First-principles data

Calculations on I atom elimination from WI2 upon gas-phase electron capture to leave the WI⁻ anion with B2GP-PLYP-D3(BJ)//ωB97X-D3(BJ) (remark: not checked against measurements; includes a large, rough spin-orbit shift; a ground state's spin is unsure) yield an Eth (thermochemical, 0 K) of 1.71 eV.
With r2SCAN meta-GGA, we obtain for the point defect F_O in tetragonal GeO2 (charge +1) (remark: such values missed their lab check) an initial-state O 1s core-level binding energy shift relative to the pristine crystal for an atom 3.2 Å from the defect center of 0.24 eV, an initial-state O 1s core-level binding-energy shift relative to the perfect crystal, averaged over 2 atoms 3.8 Å from the defect center of 0.46 eV and an initial-state O 1s core-level binding energy shift relative to the pristine crystal for an atom 3.9 Å from the defect center of 0.58 eV.
With r2SCAN+rVV10, we obtain for the ligand transfer F* + AlCl(CH3)2 → CH3* + AlFCl(CH3), which hands CH3 to a top Zn atom (originally bonded to 4 F and 1 O) on fluorinated w-ZnO(10-10) (11.9 F/nm²) (1.34 nm² cell) (remark: the surface is metastable, as it has a lower form) a new carbon–zinc bond length in the product of 1.95 Å.
Calculations on the gas-phase reaction InMe2(NC4H8) → InMe2 + NC4H8 (NC4H8: pyrrolidino) with a collision-limit estimate on PBE0-D3(BJ) (remark: not checked against measurements) yield an upper-bound log10 k(p→∞) at 200 °C, with k in s⁻¹ of -7.3, an upper-bound log10 k(p→∞) at 300 °C, with k in s⁻¹ of -2.6 and an upper-bound log10 k(p→∞) at 400 °C, with k in s⁻¹ of 0.8.
Calculations on the band of the Si-O stretch of OH bonded to Hf and Si (mixed with the motion of the slab's own bonds; one mode per cell) at the reacting site after the step Hf-O-H* + ZrCl4 → Hf-O-ZrCl3* + HCl (earlier: HfCl4 binds at O-H and loses Cl as HCl, then H2O replaces the grafted group's Cl with OH, releasing HCl (three times)) on hydroxylated (101) face of α-cristobalite SiO2 with 4.9 OH nm⁻² present as single silanols (1.6 nm² cell) with r2SCAN+rVV10 (remark: such values missed their lab check in r2SCAN+rVV10; the product may have lower forms; less sure, as it couples to atoms that were held) yield a ν̃_harm of 818 cm-1 and a harmonic vibrational frequency upon H-to-D isotopic substitution of 790 cm-1.
With ωB97M-V//ωB97X-D3(BJ), we obtain for the gas-phase dissociative electron attachment e⁻ + RhMeF → RhF + CH3⁻ (remark: not checked against measurements) an Eth (thermochemical, 0 K) of 2.04 eV.
Calculations on the aluminum–thallium neutral-atom pair in isolation (lowest electronic state found, classical scattering by the repulsive part of the potential, by centre-of-mass energy) with scalar-relativistic r2SCAN (remark: not checked against measurements) yield a diffusion cross section at 100 eV of 4.13 Å², a diffusion cross section at 300 eV of 2.55 Å², a diffusion cross section at 1000 eV of 1.32 Å² and a diffusion cross section at 3000 eV of 0.659 Å².
Calculations on the reaction Rh(acac)(CO)2* + O* → Rh(CO)2* + CH3C(O)2CHC(CH3)O* on Rh(211) (acac: acetylacetonate) with r2SCAN+rVV10//rev-vdW-DF2 (remark: this method puts whole depositions too far uphill; the slab's lower magnetic state isn't used) yield a ΔE of reaction with adsorbates at infinite separation of 0.29 eV.
Calculations on an O vacancy with added 2 H near the interface of orthorhombic Hf0.5Zr0.5O2(100) on amorphous SiO2 (0.3 Å into the orthorhombic Hf0.5Zr0.5O2 from interface 1) with HISS (remark: one site in one model; the passivant doesn't stay bonded at the defect; not checked against measurements) yield a binding energy (positive if bound) relative to 2 free H atoms (Fermi level at the VBM of orthorhombic Hf0.5Zr0.5O2) of 11.83 eV and a binding energy (positive if bound) relative to 2 free H atoms (Fermi level at mid-gap of orthorhombic Hf0.5Zr0.5O2) of 5.39 eV.
Calculations on AbA-BcB-AbA-BaB-AcA-stacked 5-layer WS2 (sites lettered from the bottom, anions in capitals) with r2SCAN+rVV10 (remark: not checked against measurements) yield a binding energy per interface between layers of 22.42 meV/Å^2, an electrostatic potential jump from the vacuum below to the vacuum above of -53.2 mV and an out-of-plane 2D polarization (positive upward) of -0.471 pC/m.
Calculations on Cl atom elimination from SiCl3(O2CH) upon gas-phase electron capture to leave the SiCl2(O2CH)⁻ anion with ωB97M-V//ωB97X-D3(BJ) (remark: not checked against measurements) yield an Eth (thermochemical, 0 K) of 1.68 eV.
Calculations on gaseous SiF(NCO) (name: fluoro(isocyanato)silicon) with binary-encounter-Bethe (BEB) theory on Hartree-Fock orbitals with an ωB97M-V threshold (remark: not checked against measurements) yield a Maxwellian EII rate coefficient at kT_e = 2 eV of 1.3e-16 m³/s, a Maxwellian EII rate coefficient at kT_e = 3 eV of 1.1e-15 m³/s, a Maxwellian EII rate coefficient at kT_e = 5 eV of 7.7e-15 m³/s and a Maxwellian EII rate coefficient at kT_e = 10 eV of 4.4e-14 m³/s.
With DFT (PBEsol), we obtain for vacancy-compensated Y-doped Pca2₁ HfO2, Y on 6.25% of cation sites and vacancies on 1.56% of O sites ((111) film at +3% biaxial strain, one quasi-random Hf30Y2O63 cell) (remark: not checked against measurements) an average low-frequency dielectric constant at constant strain of 29.0, a through-thickness static dielectric constant at fixed strain of 26.6, a mean high-frequency relative permittivity of 5.03, a low-frequency dielectric constant along [100], the long axis, at constant strain of 21.8, a b-axis static k value at fixed strain of 30.5 and a static dielectric tensor component ε33 at fixed strain, with 3 along the polar axis c of 34.6.
With rev-vdW-DF2, we obtain for an ordered monolayer of the phosphonic acid C12H27O3P (R-PO(OH)2 → RPO3* + H2, R = dodecyl) on pristine (0001) facet of Ru (3.97 molecules per nm², 1 per cell) (remark: not checked against measurements) a ΔE_rxn per molecule (vs uncoated surface + gas, negative if favourable) of -2.87 eV, a ΔE_rxn per unit area (vs uncoated surface + gas, negative if exothermic) of -11.4 eV/nm² and a φ (uncoated substrate) of 5.34 eV.
With HSE06 ΔSCF on r2SCAN geometries, we obtain for a Zn atom (neighbours O at 1.91, 1.93, 1.98 and 2.03 Å; nearest metal In at 3.05 Å; 2.22 Å from the defect) at interstitial H (charge +1; as a hydroxyl; nearest metals Zn at 2.2 Å, In at 2.6 Å, In at 2.7 Å, In at 2.8 Å and In at 2.9 Å) in amorphous In-Ga-Zn oxide (In:Ga:Zn = 10:1:1) (remark: not checked against measurements; a learned potential made the glass; without the cell's charged background, about 0.2 eV higher per unit of positive charge) a Zn 2p binding energy relative to the average for zinc in the defect-free film of 0.12 eV.
With rev-vdW-DF2, we obtain for Au on Mo's site in free-standing monolayer 2H-MoTe2 (remark: not checked against measurements) a charge-neutral formation energy from face-centered cubic gold and body-centered cubic molybdenum of 3.34 eV.
Calculations on H2O adsorbed on a full inhibitor layer of butanethiol (bound by BuSH + OH* → C4H9S* + H2O; 3.1 per nm²) on a-Ta2O5 with a surface OH coverage of 4.7 per nm² (1.27 nm² cell, gas at 10 Pa) with transition-state theory on rev-vdW-DF2//r2SCAN+rVV10 (remark: r2SCAN+rVV10 missed its lab check on layers' densities and losses; one patch of a glass that a learned potential made; the slab has a lower form) yield a log10(equilibrium coverage) of the molecularly adsorbed species at 250 °C, as a fraction of sites and with reactions neglected of -5.4.
Calculations on the reaction Hf(NMe2)4 → C8H23HfN4* + H* (by C-H scission; Hf(NMe2)4 = tetrakis(dimethylamido)hafnium) at a full inhibitor layer of acetic acid (bound by AcOH → C2H3O* + O* + ½ H2; 3.9 per nm²) on clean (110) surface of molybdenum (1.54 nm² cell, gas at 10 Pa) with transition-state theory on optB88-vdW//r2SCAN+rVV10 (remark: not checked against measurements; a product has no bond to the surface, and might desorb; with estimated vibrations) yield a log10 of the reverse rate constant in s⁻¹ at 250 °C of 8.8.
Calculations on an isolated pair of neutral Sn and La atoms (lowest electronic state found, relative to the separate atoms) with scalar-relativistic LDA (remark: not checked against measurements) yield an interaction energy at a separation of 1.4 Å of 63.21 eV, an interaction energy at a separation of 1.5 Å of 43.28 eV, an interaction energy at a separation of 1.6 Å of 29.17 eV, an interaction energy at a separation of 1.8 Å of 11.91 eV, an interaction energy at a separation of 2 Å of 3.522 eV and an interaction energy at a separation of 2.2 Å of -0.479 eV.
Calculations on WAl5 in P6322 (0.2 at.% excess W) with PBEsol + transition-state theory with r2SCAN vibrations (remark: the same calculation in r2SCAN missed its lab check on diffusion in compounds; a lower path may exist) yield an Ea(Df.u., ⊥ c, 300 °C) for net transport of whole formula units, non-tracer of 2.82 eV, a log10 D of whole formula units (D in cm²/s, net transport, not tracer) at 100 °C, perpendicular to the c axis of -40.8, a log10 D of whole formula units (D in cm²/s, net transport, not tracer) at 300 °C, perpendicular to the c axis of -27.6 and a log10 D of whole formula units (D in cm²/s, net transport, not tracer) at 400 °C, perpendicular to the c axis of -23.9.
Calculations on one HF molecule in amorphous SiOCN network in which 11% of the atoms are hydrogen (simulation cell Si40O40N18C10H14) (at one cell's bottleneck, centred 2.55 Å from the nearest atom of the undisturbed glass, closest contact H to O 2.33 Å) with transition-state theory on r2SCAN+rVV10 (remark: not checked against measurements; the glass is a bond-switching model; may hold only below about 10^0 Pa; for the intact gas, which may also react with the glass; uncertain by an order of magnitude or more; a real film may be far more permeable) yield a log10 of that cell's dilute-gas permeability in mol/(m s Pa) at 25 °C of -7.7.
With one-shot HSE06 on r2SCAN+rVV10 orbitals and geometries, we obtain for a free-standing slab model of the anatase (I41/amd) TiO2 (101) surface containing 4 cation layers (2×1 cell, with 2 × (O replaced by 2 F) on each face per 39 Å² cell) (remark: not checked against measurements; the k-mesh can miss a band edge) an ionisation potential averaged over the two faces of 10.30 eV.
With r2SCAN meta-GGA, we obtain for an In atom (bonded to 6 O; to 5 O without the defect; 3.40 Å from the defect) at an O vacancy holding two H (charge 0; as two H on metals; the missing O was bonded to 1 In, 1 Ga and 2 Zn; nearest metals Ga at 1.9 Å, Zn at 2.1 Å, Zn at 2.1 Å, In at 2.4 Å and Zn at 3.3 Å) in a-In–Ga–Zn–O with cation ratio In:Ga:Zn = 2:1:3 (remark: such values missed their lab check, which had only other elements; a learned potential made the glass) a ¹¹⁵In quadrupolar coupling constant C_Q of 400 MHz and an electric-field-gradient (EFG) asymmetry η of 0.34.
Calculations on initially bare monoclinic HfO2(-111), after replacing 6.9 O per nm² by 2 Cl each (1.31 nm² cell) with r2SCAN+rVV10 (remark: a rebuilt layer, which a real surface needn't reach; from a provisional projection) yield an initial-state average ICOHP of the back bonds to O left unbroken, for surface Hf that gains 2 added Cl neighbours of -4.17 eV and a ⟨ICOHP⟩ of intact Hf–O backbonds, after modification, surface Hf with 2 added Cl of -4.72 eV.